Q: What does HSE06+D3 give for a sheet of MoSeTe in Pnnm (2 layers)?
A: The calculated band gap is 1.6 eV.

Q: What does PBEsol give for CrCo3 in I4/mmm (remark: doubtful)?
A: The electronic density of states near the Fermi level (within about 0.2 eV) is 1.230 states/eV per atom, the avg. Fermi velocity v$_F$ is 2.444 10⁵ m/s, the spin polarization near E$_F$ is -21.42 %, the polycrystalline shear modulus in the Voigt-Reuss-Hill approximation is 149.8 GPa, the Young's modulus (Voigt–Reuss–Hill average) is 370.2 GPa and the elastic tensor component C$_{11}$ is 360.2 GPa.